Computed values

Calculations on K2CaBr4 (space group I4/mmm) with rMS-RPBEl yield a conduction-band effective mass of 0.44 m0. Calculations on stannic fluoride (space group C2/c) with PBEsol+D3 yield a conduction-band effective mass of 0.51 m0. With TASK, we obtain for MgHgTe2 (space group Aem2) a conduction-band effective mass of 0.19 m0. Calculations on Na3TeF (space group Pm-3m) with DFT (PBEsol) yield a conduction-band effective mass of 0.23 m0. Calculations on C3H12AlN (space group R3m) with r2SCAN+D3(BJ) (remark: doubtful) yield a conduction-band effective mass of 1.63 m0. Calculations on C4O2Se4 (space group P21/c) with r2SCAN+D3(BJ) yield a conduction-band effective mass of 2.33 m0. Calculations on C10Br8N2 (space group P21/c) (at 1 GPa) with r2SCAN+D3(BJ) yield a conduction-band effective mass of 2.06 m0. With DFT (PBEsol), we obtain for strontium metaplumbate (space group R-3c) a conduction-band effective mass of 0.50 m0.